HfZr4N5(001) in I4/m, tetragonal, film 6.8 angstroms in thickness
functional: DFT (PBEsol)
surface energy: 1.62 J/m2

HfZrGe2O8 in I-4, tetragonal
functional: WC
calculated band gap: 4.04 eV

NbVO5 in Cm, monoclinic, Ta_Nb center, substituted fraction x = 1/4
functional: r2SCAN+rVV10
substitution energy: -0.61 eV

beta-ZrNCl, isolated sheet, 1 monolayer
functional: DFT-LDA
hole mass (harmonic mean over directions): 2.960 m_e

HfLiGa(11-20) in P-6m2, hexagonal, film 6.6 angstroms in thickness
functional: DFT (PBE)
surface energy: 1.38 J/m2

In2SeS in P3m1
functional: PBE+D3(BJ)
volume: 27.7 Å³/atom

VWGe2Si2 in P4/mmm, tetragonal
functional: DFT (r2SCAN)
density of states within about 0.2 eV of the Fermi level: 0.326 states/eV per atom

hcp Ni(0001), film 22.1 angstroms in thickness
functional: DFT-LDA
density of states within about 0.2 eV of the Fermi level: 2.042 states/eV per atom
spin polarisation near the Fermi level: -82.50 %
largest spin moment on one atom: 0.640 μB